crystal; space group; case; functional; remark; result
an O vacancy near the interface of amorphous HfO2 on amorphous InGa3Zn2O8; -; 2.6 Å into the amorphous InGa3Zn2O8 from interface 2, at a site bonded to 1 Ga + 1 In + 1 Zn, Fermi level at the VBM of amorphous InGa3Zn2O8, against O2 molecules; DFT (r2SCAN); "one site in one model; not checked against measurements"; "E_f (q = +1) 2.74 eV; E_f (q = 0) 4.24 eV"
wurtzite AlN; P63mc; K on Al's site, charge -2, no free-carrier scattering, 1e20 defects/cm³; PBEsol (partly with r²SCAN force constants) + T-matrix and Boltzmann transport; the same calculation in r2SCAN missed its lab check on dopants that give free carriers; "mode-averaged phonon scattering rate at 2 THz due solely to defect-induced mass disorder 0.028 ns⁻¹; mode-averaged phonon scattering rate at 3 THz due solely to defect-induced mass disorder 0.16 ns⁻¹; mode-averaged phonon scattering rate at 4 THz due solely to defect-induced mass disorder 0.61 ns⁻¹; mode-averaged phonon scattering rate at 6 THz due solely to defect-induced mass disorder 6.8 ns⁻¹; mode-averaged phonon scattering rate at 8 THz due solely to defect-induced mass disorder 17 ns⁻¹; mode-averaged phonon scattering rate at 12 THz due solely to defect-induced mass disorder 15 ns⁻¹"
fragmentation of adsorbed SiCl3CH3 into CH3 and SiCl3 adspecies on Si-terminated NbSi2(10-12); -; -; harmonic transition-state theory on optB88-vdW//rev-vdW-DF2; "the same calculation in rev-vdW-DF2 missed its lab check on barriers; a lower path, on which other bonds change too, may exist; only an estimate, as no saddle converged"; "log10 of the forward rate constant in s⁻¹ at 200 °C -5.0; log10 of the forward rate constant in s⁻¹ at 300 °C -2.1; log10 of the forward rate constant in s⁻¹ at 400 °C -0.1; base-10 logarithm of the per-site reverse rate constant in s⁻¹ at 300 °C and unit coverages -5.5; log10 of the reactive sticking coefficient at 300 °C -13.9"
single Ti adatom on 1.5% biaxially tensile-strained Cu(111); -; -; RPBE; the same calculation in r2SCAN+rVV10 missed its lab check on metal adatoms; energy change on adsorbing an isolated atom on the surface (negative if bound) -2.930 eV
conversion of aqueous [Pt(H2O)4]²⁺ to [Pt(CH3N5)(OH)(H2O)2]⁺ by uptake of CH2N5⁻ and loss of H2O; -; ligand, in any protonation state: 5-aminotetrazolate; PBE0-D3(BJ)/SMD//B3LYP-D4 with no outer waters; "the same calculation in ωB97M-V/SMD missed its lab check; the method's mean absolute error on like measurements is 8.8 log units"; log K for binding at 25 °C 25.0
rutile GeO2; No. 136; substitutional aluminum on the germanium site neighboring hydrogen at an interstitial site, q = 0; DFT (r2SCAN); -; "Bader charge of one O atom 1.0 Å from the defect center -1.36 e; Bader charge of one O atom 1.6 Å from the defect center -1.37 e; Bader charge of one O atom 2.1 Å from the defect center -1.38 e; Bader charge of one O atom 2.3 Å from the defect center -1.39 e; Bader charge of one Ge atom 2.4 Å from the defect center 2.57 e; Bader charge on a single O atom at 2.6 Å from the defect centre, the lower of 2 distinct values there -1.37 e"
aqueous cleavage of the Si-O bond of Si(OH)-O at a corner of the prism Si6O9, on the edge between its two triangles, whose other corners bear H (a cluster model of SiO2) by water; -; 3 additional explicit water molecules, pure water, associative mechanism; ωB97M-V/SMD//B3LYP-D4; "this method missed its lab check; the change with temperature is unreliable"; "effective activation Gibbs energy at 80 °C (maximum rise above the lowest preceding minimum, reactants included) 106.4 kJ mol⁻¹; log10 of the Eyring rate constant per bond (s⁻¹) in pure water at 80 °C -2.9; effective activation Gibbs energy at 160 °C (maximum rise above the lowest preceding minimum, reactants included) 121.2 kJ mol⁻¹; log10 of the Eyring rate constant per bond (s⁻¹) in pure water at 160 °C -1.7"
amorphous indium gallium zinc oxide with an atomic ratio of In:Ga:Zn = 3:1:1; -; O atom (bonded to 3 In and 1 Zn at 1.92 to 2.44 Å), melt-quench model no. 1, without defects; r²SCAN with semicore states; "such values missed their lab check; a learned potential made the glass"; ¹⁷O C_Q 2.98 MHz
S + Pd system (two neutral atoms in free space); -; minimum-energy electronic state among those found; scalar-relativistic r²SCAN; -; highest occupied molecular orbital energy at a separation of 2 Å -5.56 eV
gas-phase reaction HfCpCl3 + B(OH)(OSiH3)2 → Hf(OB(OSiH3)2)Cl3 + CpH; -; "second reactant: a molecular model of boron's hydroxyl; surface modeled: silica"; PW6B95-D3(BJ)//ωB97X-D3(BJ); "not checked against measurements; another of the model's groups binds in the highest saddle, which may lie too low; part of the path wasn't followed, so the barrier may be higher"; enthalpy of the singlet transition state relative to the separated reactants at 298 K 73.3 kJ mol⁻¹
lutetium-doped AlN, hexagonal BN-like polymorph with planarity enforced, 33.3% cation-site doping; -; pinned to the wurtzite polymorph's (0001) surface mesh, biaxial in-plane strain of -3%, cation disorder from a single Al32Lu16N48 SQS; DFT (r2SCAN); not checked against measurements; ΔE vs. wurtzite film 526.4 meV per formula unit
gaseous AgCl(C2H4); -; name: chloro(ethylene)silver; binary-encounter-Bethe (BEB) theory on Hartree-Fock orbitals with an ωB97M-V threshold; "not checked against measurements; Hartree-Fock's electronic state may differ from DFT's"; "electron-impact total ionization cross section (TICS) at 10 eV 0.166 Å²; electron-impact total ionization cross section (TICS) at 12 eV 1.05 Å²; electron-impact total ionization cross section (TICS) at 15 eV 2.56 Å²; electron-impact total ionization cross section (TICS) at 20 eV 5.33 Å²; electron-impact total ionization cross section (TICS) at 30 eV 9.31 Å²; electron-impact total ionization cross section (TICS) at 50 eV 12.6 Å²"
gas-phase dissociative electron attachment e⁻ + Ru(dmbd)(CO)3 → Ru(CO)3⁻ + dmbd; -; dmbd: 2,3-dimethylbutadiene; PBE0-D3(BJ)//ωB97X-D3(BJ); not checked against measurements; Eth (thermochemical, 0 K) 1.04 eV
zinc telluride (ZnTe); No. 216; silicon at an interstitial site; r²SCAN+rVV10; -; "Bader charge of the Si atom in charge state +2 0.40 e; Bader charge of the Si atom in charge state 0 0.11 e; Bader charge of the Si atom in charge state -1 -0.05 e; Bader charge of the Si atom in charge state -2 -0.06 e"
fragmentation pathway [MoSF3]⁺ → MoSF2 + [F]⁺ (gas phase); -; -; ωB97M-V//ωB97X-D3(BJ); not checked against measurements; fragmentation energy at 0 K 13.33 eV
zinc sulfide (ZnS); No. 216; intrinsic SF on (111), εzz = +3% (z ∥ plane normal), enthalpy at the corresponding fixed σzz, repeat distance 45 Å; DFT (r2SCAN); not checked against measurements; calculated Eg without the fault 2.502 eV
α-Al2O3; R-3c; C on O's site next to N on O's site, charge +1, spin 1, about C1 symmetry, nucleus: Al with 5 O at 1.85 to 2.02 Å and 1 N at 2.05 Å, 2.71 Å from the atom with the most spin; DD-PBE0 on HSE06 geometries; the ground state is unsure; "²⁷Al CQ 4.39 MHz; local spin population from Voronoi analysis 0.023 electrons"
amorphous In-Ga-Zn oxide (In:Ga:Zn = 1:3:2); -; "In atom (bonded to 5 O; 4.00 Å from the defect) at an O vacancy holding one H (charge +1; as H on metal; the missing O was bonded to 2 In, 1 Ga and 1 Zn; nearest metals Ga at 1.7 Å, In at 2.1 Å, In at 2.6 Å, Zn at 2.6 Å and Ga at 3.7 Å)"; HSE06 on r²SCAN geometries; "such values missed their lab check, which had only other elements; a learned potential made the glass"; ¹¹⁵In NQCC (C_Q) -107 MHz
gaseous ReCp(CO)2(thf); -; thf: tetrahydrofuran; PBE0-D3(BJ); -; "dipole moment 6.05 D; highest occupied molecular orbital eigenvalue, ε_HOMO -5.37 eV; calculated E_LUMO − E_HOMO 4.79 eV; zero-point vibrational energy 581.4 kJ mol⁻¹; standard molar entropy at 298 K 524 J/(mol K); strongest IR band position (harmonic) 1968 cm⁻¹"
H2O/Mo(110); -; -; detailed balance with unit sticking on RPBE//rev-vdW-DF2; the same calculation in rev-vdW-DF2 missed its lab check on binding energies; "log10(kd/s⁻¹) for desorption at 200 °C 12.5; log10(kd/s⁻¹) for desorption at 300 °C 12.9; log10(kd/s⁻¹) for desorption at 400 °C 13.1"
electron-attachment-induced fragmentation of vapor-phase RhOI2 into RhOI⁻ and neutral I; -; -; B2GP-PLYP-D3(BJ)//ωB97X-D3(BJ); not checked against measurements; Eth (thermochemical, 0 K) -0.62 eV
gaseous LaCl3(C2H4); -; name: trichloro(ethylene)lanthanum; r²SCAN-D4//ωB97X-D3(BJ); not checked against measurements; "vertical IE 10.04 eV; adiabatic ionization energy 9.24 eV; vertical electron affinity (VEA) 1.07 eV; electron affinity (adiabatic) 1.92 eV; vertical detachment energy (VDE) of the anion 2.75 eV"
a-Si3N4 surface bearing 4.3 NH2 groups and 4.3 NH groups per nm²; -; reaction N-H* + AlH3(NMe3) → N-AlH2(NMe3)* + H2 (AlH3(NMe3) = trihydrido(trimethylamine)aluminium), 1.16 nm² slab cell, gas phase at 10 Pa; transition-state theory on HSE06-D3(BJ)//r²SCAN+rVV10; "r2SCAN+rVV10 missed its lab check on sticking probabilities; its edge-sharing tetrahedra may be unusually reactive; one patch of a glass that a learned potential made; the slab has a lower form; with estimated vibrations"; "log10 of the net rate per site in s⁻¹ at 150 °C, ignoring competing reactions 0.7; log10 of the net rate per site in s⁻¹ at 250 °C, ignoring competing reactions 0.8; log10 of the net rate per site in s⁻¹ at 350 °C, ignoring competing reactions 0.8; log10 of the net rate per site in s⁻¹ at 450 °C, ignoring competing reactions 0.8"
quartz (SiO2); No. 154; substitutional zirconium on the silicon site neighboring an oxygen-site vacancy, charge +1, spin 1/2, about C1 symmetry, nucleus: Zr with 3 O at 1.89 Å, part of the defect, 3.03 Å from the atom with the most spin; DD-PBE0 on HSE06 geometries; this charge is never the stable one; "quadrupolar coupling constant of ⁹¹Zr -36.8 MHz; local spin population from Voronoi analysis 0.280 electrons"
reaction TeO2(OH)(g) + e⁻ → TeO2⁺(g) + OH(g) + 2e⁻; -; -; CCSD(T)//ωB97X-D3(BJ); "not checked against measurements; spin-contaminated"; Eth (thermochemical, 0 K) 12.32 eV
ruthenium (10-15) surface with adsorbed CH3O; -; simulation cell of 1.35 nm² in the surface plane; r²SCAN+rVV10//rev-vdW-DF2; -; "average formation energy per adsorbate at a coverage of 0.7 nm⁻², relative to gas-phase CH4, H2O and H2 -0.05 eV; average formation energy per adsorbate at a coverage of 3.0 nm⁻², relative to gas-phase CH4, H2O and H2 -0.04 eV; average formation energy per adsorbate at a coverage of 4.4 nm⁻², relative to gas-phase CH4, H2O and H2 0.11 eV; average formation energy per adsorbate at a coverage of 5.9 nm⁻², relative to gas-phase CH4, H2O and H2 0.19 eV; average formation energy per adsorbate at a coverage of 6.6 nm⁻², relative to gas-phase CH4, H2O and H2 0.26 eV; average formation energy per adsorbate at a coverage of 8.9 nm⁻², relative to gas-phase CH4, H2O and H2 0.44 eV"
HCl adsorbed on Co/Si-terminated CoSi2(110); -; -; RPBE//rev-vdW-DF2; the same calculation in rev-vdW-DF2 missed its lab check; adsorption energy, with more negative values meaning stronger binding 0.08 eV
BN; F-43m; Ru on B's site, charge +1; hybrid DFT (HSE06); from a small supercell, whose images affect the defect strongly; "nearest-neighbor Ru–N distance (4 N atoms) 1.83 Å; Ru–N bond-stretching stiffness for each of the 4 N atoms closest to Ru 27.3 eV/Å²"
amorphous InGaZnO4 cooled from the melt at 270 K/ps; -; "O atom (neighbours Ga at 1.82 Å (which has 4 O), Zn at 1.93 Å (4 O), In at 2.11 Å (4 O); 2.73 Å from the defect) at an O vacancy (charge +1; the missing O was bonded to 1 In and 3 Zn; nearest metals In at 1.8 Å, Zn at 2.2 Å, Zn at 2.4 Å, Zn at 2.5 Å and Ga at 3.5 Å)"; LAK on r²SCAN geometries; "not checked against measurements; a learned potential made the glass; it may ionize in a larger cell; this form is never the stable one in HSE06"; "A_iso(¹⁷O) -84.0 MHz; smallest-magnitude principal value of the ¹⁷O hyperfine tensor -75.0 MHz; principal ¹⁷O HFCC (middle in magnitude) -75.0 MHz; largest-magnitude ¹⁷O A-tensor principal component -102 MHz"
titanium silicide (TiSi2); No. 63; substitutional fluorine on the titanium site; PBEsol + defect scattering theory; "not checked against measurements; a host atom left its site as it relaxed"; average residual resistivity per at.% over crystal directions, dilute limit 89.7 μΩ cm per at.%
sublimation Al2(C2H7N2)2(Me)4(s) → Al2(C2H7N2)2(Me)4(g) (C2H7N2 has SMILES CN(C)[NH-]); -; molecular solid, space group P-1, 1 formula unit in the primitive cell, assumed isostructural with the gallium analog; PBE0-D4//rev-vdW-DF2; the same calculation in rev-vdW-DF2 missed its lab check on differences between like compounds; "sublimation energy excluding zero-point and thermal contributions 90.9 kJ mol⁻¹; subl. enthalpy (298 K) 85.2 kJ mol⁻¹; dispersion component (D4) of the static energy of sublimation 91.7 kJ mol⁻¹"
GaAs; F-43m; in compression along [100], other stresses relaxed; DFT (r2SCAN); not checked against measurements; "theoretical compressive strength at the first true-stress peak 9.64 GPa; compressive strain (L0 − L)/L0 at the stress peak 20 %; ideal strength to Young's modulus ratio 0.112"